CsScCdBr6 (cesium scandium cadmium bromide) (P312, no. 149), V_Br[0], 27-atom cell, chemical potentials of the pure elements by r²SCAN → defect formation energy 3.5 eV
CdHg4Te5 (cadmium mercury telluride) (Imm2, no. 44), (010) surface, 11.5 Å thin film by HLE16 → E_vac − E_VBM 6.5 eV
CsTlBr2 (cesium thallium bromide) (R-3m, no. 166), Cs_Tl[0], 28-site supercell by HSE → calculated widest DOS gap near the Fermi level EF 4.341 eV, calculated E_gap (HOMO-LUMO) 4.341 eV
Pd6CuGa5 intermetallic (P2/m, no. 10), (001) surface, 18.4 Å thin film by GGA-PBEsol → density of states N(E) averaged over approximately EF ± 0.2 eV 0.376 states/eV per atom
α-tungsten carbide, Si_C, 25% Si substitution by GGA-PBEsol → density of states N(E) averaged over approximately EF ± 0.4 eV 0.252 states/eV per atom
Al2Ti8C3N3 (P-3m1, no. 164) by BLYP (remark: doubtful: it includes the strain energy of another functional's geometry) → E_form -1.2 eV atom⁻¹
La5As4Bi (I4/mmm), (110) surface, 9.3 Å film by HSE → density of states N(E) averaged over approximately EF ± 0.2 eV 0.032 states/eV per atom
BaPb3Ca4Te8 (barium lead calcium telluride) (I4/mmm, no. 139) by GGA-PBEsol → excess enthalpy over a mechanical mixture of P4/mmm BaCaTe2 and P4/mmm PbCaTe2 6.059 meV atom⁻¹
Sr3Bi2Se6 (R-3m), As substituting for Bi, 1 in 6 by GW (G₀W₀@r²SCAN) → calculated widest DOS gap near the Fermi level EF 1.195 eV, calculated E_gap (HOMO-LUMO) 1.195 eV
RbKCd2As2 (rubidium potassium cadmium arsenide) (P-3m1, no. 164), V_Rb[0], 24-atom cell, chemical potentials of the pure elements by LDA (remark: doubtful: it includes the strain energy of another functional's geometry) → defect formation energy 2.4 eV
SnGe2Si3C2 (Pm, no. 6) by SCAN → density of states N(E) averaged over approximately EF ± 0.4 eV 0.218 states/eV per atom
Ru3Pd3Al5Ga intermetallic (Cmm2, no. 35) by GGA-PBEsol → volume 14 Å^3/atom
ScTiTaO6 (scandium titanium tantalum oxide) (P4_2nm, no. 102) by GAM → calculated band gap Eg 2.3 eV
MgB4 (Pnma), S substituting for B (6-fold site), 1 in 32 by r²SCAN → calculated E_gap (HOMO-LUMO) 0.000 eV
YSbS3 (P2_1/m, no. 11), Si_Sb, on 1 of 6 sublattice sites by GGA-PBEsol → total spin magnetic moment of the cell 1 μB, largest on-site spin moment 0.209 μB
Zr2V3Ru intermetallic (P6_3/mmc, no. 194), (10-10) surface, 13.6 Å thin film by GGA-PBEsol → density of states N(E) averaged over approximately EF ± 0.2 eV 1.115 states/eV per atom
Ag3NO3Se (R3c, no. 161), As_N, on 1 of 4 sublattice sites by HSE → calculated widest DOS gap near the Fermi level EF 1.628 eV, calculated E_gap (HOMO-LUMO) 1.628 eV
Tl2TiO3 (thallium titanium oxide) (Pnma, no. 62), (100) surface, 12.6 Å thin film by GGA-PBEsol → conduction band minimum below the vacuum level 3.1 eV
SrHfV2O8 (strontium hafnium vanadium oxide) (P-1, no. 2), Vac_V[0], 36-site supercell by DD-PBE0 → calculated widest DOS gap near the Fermi level EF 4.106 eV, calculated E_gap (HOMO-LUMO) 4.106 eV, total spin magnetic moment of the cell 1 μB, largest on-site spin moment 0.336 μB
Ta5Si3 (Fmmm) by optPBE-vdW → density of states N(E) averaged over approximately EF ± 0.4 eV 0.364 states/eV per atom
Ga2Al3P5 (gallium aluminum phosphide) (I-4m2, no. 119), Ge_P (site 1 of 3), on 1 of 25 sublattice sites by GGA-PBEsol → substitutional energy 2.1 eV
CdZnS2 (cadmium zinc sulfide) (Pmm2, no. 25), P_S (next to 4 Cd), on 1 of 12 sublattice sites by M06-SX (remark: doubtful) → total spin magnetic moment of the cell 0.500 μB, largest on-site spin moment 0.122 μB
Ag4CuIn (P3m1), (11-20) surface, 5.9 Å film by GGA-PBEsol → E_surf 0.9 J/m2
Ti5Sn3 intermetallic (P6_3/mcm, no. 193), Ta_Ti (15-fold site), on 1 of 20 sublattice sites by HSE → substitutional energy 0.8 eV
Ga2SeTe2 (Cc), P substituting for Se, 1 in 6 by GGA-PBEsol → substitutional energy 1.7 eV
Mn3WO6 (manganese tungsten oxide) (R-3, no. 148), Mo_W (site 1 of 2), on 1 of 4 sublattice sites by AK13 (remark: not the ground state) → calculated widest DOS gap near the Fermi level EF 0.758 eV, calculated E_gap (HOMO-LUMO) 0.758 eV
CuNb2O6 (copper niobate), film with its surfaces parallel to the (100) planes, ~11 Å thick, indexed on the ordered crystal's axes by r²SCAN (remark: not the ground state) → E_vac − E_VBM 6.3 eV
TaCoAl2 intermetallic (P4/mmm, no. 123), (110) surface, 10.0 Å thin film by HSE → density of states N(E) averaged over approximately EF ± 0.2 eV 0.345 states/eV per atom, spin polarisation near the Fermi level -7.77 %, largest on-site spin moment 1.666 μB
Y2CdSe4 (I41/amd), P substituting for Se, 1 in 16 by HISS (remark: doubtful) → calculated widest DOS gap near the Fermi level EF 0.723 eV, calculated E_gap (HOMO-LUMO) 0.723 eV, total spin magnetic moment of the cell 1 μB
MnHfF6 (manganese hafnium fluoride) (Fm-3m, no. 225), Hf_i[0], 32-site supercell by HISS (remark: doubtful) → calculated widest DOS gap near the Fermi level EF 2.876 eV
Hf2Nb2In intermetallic (I4/mmm, no. 139), Ag_In, on 1 of 5 sublattice sites by HSE → density of states N(E) averaged over approximately EF ± 0.4 eV 0.742 states/eV per atom
TlBeSbCl6 (P3, no. 143), two-dimensional structure, 2L by HSE → calculated lowest direct bandgap 3.684 eV